## Ir1 O6 Rh1 Sr1 (No. 149)
r²SCAN results
bulk modulus: 103 GPa

## Ag1 Al1 Au1 Y1 (No. 216)
r²SCAN results
bulk modulus: 102 GPa

## Al1 Nb5 Sn2 (No. 140)
r²SCAN results
bulk modulus: 166 GPa

## Ir1 Ni2 Sn4 (No. 12)
r²SCAN results
bulk modulus: 124 GPa

## Hf2 P1 Pt1 (No. 11)
r²SCAN results
bulk modulus: 180 GPa

## fibrous red P (P-1)
r2SCAN+rVV10 results
bulk modulus: 21 GPa
expt.: P (black, Cmce): bulk modulus 30.4 GPa (298 K, isothermal)

## Co3 Fe5 (No. 47)
r²SCAN results
bulk modulus: 200 GPa

## InSnSb (P3m1)
r2SCAN+rVV10 results
bulk modulus: 42 GPa